r²SCAN gives a Zn atom (bonded to 4 O; 2.65 Å from the defect) at interstitial H (charge -1; as a hydroxyl; nearest metals Zn at 2.5 Å, Ga at 2.6 Å, Zn at 2.6 Å, Zn at 2.6 Å and In at 2.7 Å) in amorphous multicomponent oxide with In, Ga and Zn cations in a mole ratio of 3:1:2 (remark: such values missed their lab check; a learned potential made the glass; it may ionize in a larger cell; metals trap two of the electrons, and in HSE06 such forms are almost never as stable as charge +1; includes a lasting rearrangement of the glass) a C_Q (e²qQ/h) of ⁶⁷Zn of 14.3 MHz and an asymmetry η_Q of the quadrupole coupling tensor of 0.42.